First-principles data

Calculations on Bi2S3SbSc6 (C2/m) (-1.6% uniaxial strain along [010]) with r2SCAN+D3(BJ)-ATM+SOC yield an average volume per atom of 21.2 Å³/atom.
Calculations on In3GaN4 (I-42m) with DFT-PBEsol yield an average volume per atom of 14.4 Å³/atom.
Calculations on CoCu2InSe4 (I-42m) with PET-OMat-S (machine-learned potential) yield a G_Hill of 21.31 GPa, a Hill-averaged Young's modulus of 57.81 GPa, a second-order elastic constant C11 of 86.87 GPa, a second-order elastic constant C12 of 62.58 GPa, a second-order elastic constant C13 of 56.58 GPa and a second-order elastic constant C33 of 80.43 GPa.
Calculations on Be4OTe3 (P-43m) with hybrid DFT (HSE06) yield a calculated band gap of 0.58 eV.
With HSE06+D3(BJ), we obtain for F (I4/m) (at 1 GPa) a calculated E_g (direct) of 6.787 eV.
Calculations on Be3MgO4 (Cm) with DFT (LDA) yield a conduction-band effective mass of 0.51 m_0.
Calculations on HgMgTe3Zn (Imm2) with DFT (LDA) yield a calculated band gap of 0.54 eV.
Calculations on CaGePtSi2 (I4mm) with HISS yield an electronic density of states near the Fermi level (within about 0.2 eV) of 0.212 states/eV per atom.
Calculations on Ag2AuTa3 (C2/m) with DFT-PBEsol yield an electronic density of states near the Fermi level (within about 0.4 eV) of 0.836 states/eV per atom, a G_Hill of 65.52 GPa, a Hill-averaged Young's modulus of 176.5 GPa, a highest zone-center phonon frequency of the computed cell of 179.3 cm-1, a mixing enthalpy with respect to P4/mmm TaAu and P4/mmm TaAg of -10.71 meV per atom and a Poisson's ratio (Voigt–Reuss–Hill average) of 0.347.
Calculations on AgAlSe2 (P-4m2) with DFT-PBEsol (remark: without LO-TO splitting) yield a highest Γ-point phonon frequency of 385 cm-1.
Calculations on Ru5Pt3 (P-6m2) with WC yield an electronic density of states near the Fermi level (within about 0.2 eV) of 1.108 states/eV per atom.
With BEEF-vdW, we obtain for BiCaCd (I4/mmm) a second-order elastic constant C33 of 61.18 GPa, a second-order elastic constant C44 of 2.44 GPa and a Poisson's ratio (Voigt–Reuss–Hill average) of 0.369.
Calculations on PbS2Se2Zn3 (Cmm2) with DFT-PBEsol yield an E_form of -0.55 eV/atom.
With MACE-MPA-0 (machine-learned potential), we obtain for NaHgSbS4 (I-4) an E_form of -0.33 eV/atom.
With hybrid DFT (HSE06), we obtain for CuInSb (F-43m) (on the lattice of AgCuSb) a calculated band gap of 0.00 eV.
With DFT (r2SCAN), we obtain for ordered Nb0.4Ta0.6 (C2/m) (on the lattice of Nb2Mo3) a softest optical mode frequency at q = 0 (negative if unstable) of 83.85 cm-1.